Q: What does DFT (LDA) give for KLiNb$_{2}$Se$_{6}$ (potassium lithium niobium selenide) (R3)?
A: The electron effective mass m* is 0.88 m_0.

Task: estimate the DFT-r2SCAN result for the Sc-Ag-Sn compound ScAg$_{4}$Sn (F-43m).
Answer: E$_{form}$ -0.07 eV per atom